Co6GeB2 (Immm), H interstitial defect (H_i)
functional: r2SCAN
binding energy of one added H atom: -0.08 eV
volume that one added H atom takes up: 1.6 Å³
change of the cell's net moment with one H atom added: -0.70 μB
net moment lost on adding one H atom: 0.70 μB

Re8Al7Si9 (P4mm), H interstitial defect (H_i)
functional: r2SCAN
binding energy of one added H atom: -1.65 eV
volume that one added H atom takes up: 4.6 Å³
change of the cell's net moment with one H atom added: 0.00 μB

SrSn2As2 (R-3m), H interstitial defect (H_i)
functional: r2SCAN
binding energy of one added H atom: -0.87 eV
volume that one added H atom takes up: -0.2 Å³
change of the cell's net moment with one H atom added: 0.00 μB

Sr6ZrO8 (Fm-3m), H interstitial defect (H_i)
functional: r2SCAN
binding energy of one added H atom: -1.89 eV
volume that one added H atom takes up: 8.9 Å³
change of the cell's net moment with one H atom added: 1 μB

HfCu4Al8 (I4/mmm), interstitial H
functional: r2SCAN
binding energy of one added H atom: -0.66 eV
volume that one added H atom takes up: 2.8 Å³
change of the cell's net moment with one H atom added: 0.00 μB

TaN (Amm2), interstitial H
functional: r2SCAN
binding energy of one added H atom: -1.02 eV
volume that one added H atom takes up: 2.0 Å³
change of the cell's net moment with one H atom added: 0.00 μB

Ti2Ga5Ge (P-4m2), H interstitial defect (H_i)
functional: r2SCAN
binding energy of one added H atom: -0.88 eV
volume that one added H atom takes up: 3.8 Å³
change of the cell's net moment with one H atom added: 0.00 μB

TiWC2 (P6_3/mmc), H interstitial defect (H_i)
functional: r2SCAN
remark: in a cell of 24 atoms
binding energy of one added H atom: -1.53 eV
volume that one added H atom takes up: 2.5 Å³

RhTe2 (Pa-3), interstitial H
functional: r2SCAN
binding energy of one added H atom: -0.88 eV
volume that one added H atom takes up: 3.5 Å³
change of the cell's net moment with one H atom added: 0.00 μB

FeAl (R-3m), H interstitial defect (H_i)
functional: r2SCAN
binding energy of one added H atom: -0.41 eV
volume that one added H atom takes up: 1.0 Å³
change of the cell's net moment with one H atom added: -0.90 μB
net moment lost on adding one H atom: 0.90 μB

Sr3Ti14N21 (P3), H interstitial defect (H_i)
functional: r2SCAN
binding energy of one added H atom: 1.77 eV
volume that one added H atom takes up: -0.4 Å³
change of the cell's net moment with one H atom added: 0.00 μB

Y6Ni23 (R3m), H interstitial defect (H_i)
functional: r2SCAN
binding energy of one added H atom: 0.51 eV
volume that one added H atom takes up: 1.9 Å³
change of the cell's net moment with one H atom added: -0.52 μB

ErScNi (Pm), H interstitial defect (H_i)
functional: r2SCAN
binding energy of one added H atom: 0.92 eV
volume that one added H atom takes up: 1.8 Å³

Y2NiSi (Amm2), H interstitial defect (H_i)
functional: r2SCAN
remark: in a cell of 8 atoms
binding energy of one added H atom: 0.90 eV
volume that one added H atom takes up: 2.7 Å³

Fe5Pt3 (Cmmm), H interstitial defect (H_i)
functional: r2SCAN
binding energy of one added H atom: -0.27 eV
volume that one added H atom takes up: 1.1 Å³

PtInSn (F-43m), interstitial H
functional: r2SCAN
binding energy of one added H atom: -0.80 eV
volume that one added H atom takes up: 4.5 Å³
change of the cell's net moment with one H atom added: 0.00 μB